Simulation summary

According to HSE06, BeZn2Te3 [P3m1] (at a pressure of 1 GPa) has a volume change of -1.859 %.